First-principles data

When NbCo2B4(001) (Immm) (spin polarisation off) is calculated with r2SCAN, the work function Φ is 5.04 eV.
We ran r2SCAN on LaMg6Ge2 (C2/m) and found that its magnetization M is 0.00 μB/atom.